DFT results

CdGa4P4S [R3m], Si on Ga's site, site 3a at 0 0 0.4 by DD-RSH-CAM => (+1/0) level relative to the valence band maximum 2.48 eV, (+1/0) level's depth below the conduction band minimum 0.02 eV